First-principles data

DD-r2SCAN gives a substitutional N impurity in cubic diamond (C) (spin magnetic moments of 1 and 0 μB in charge states 0 and -1, respectively) an acceptor level (0/-) above Ev of 4.81 eV and an acceptor level (0/-) below Ec of 0.78 eV.

DD-r2SCAN gives the vacancy-La pair (V_O–La_Zr) in HfZrO₄ (Pc, No. 7) (O site, 1 Hf + 2 Zr neighbours at a mean 2.11 Å, net moment 0 μB at charge +1 and 1 μB at charge 0) a donor level (+/0) above Ev of 4.28 eV and a donor level (+/0) below Ec of 2.06 eV.